According to binary-encounter-Bethe (BEB) theory on Hartree-Fock orbitals with an ωB97M-V threshold, gaseous Co(O2CH)2 (name: bis(formato)cobalt) (remark: not checked against measurements; Hartree-Fock's electronic state may differ from DFT's) has a total cross section for ionization by electron impact at 12 eV of 0.0620 Å², a total cross section for ionization by electron impact at 15 eV of 0.540 Å², a total cross section for ionization by electron impact at 20 eV of 2.11 Å², a total cross section for ionization by electron impact at 30 eV of 5.45 Å², a total cross section for ionization by electron impact at 50 eV of 9.02 Å² and a total cross section for ionization by electron impact at 70 eV of 10.4 Å². According to HSE06 on r2SCAN geometries, the antiphase boundary on (110) in GaP in F-43m (after sliding sideways from the ideal structure, under 2% compressive biaxial strain in the plane) (remark: not checked against measurements) has a fault energy per unit area of 619 mJ/m².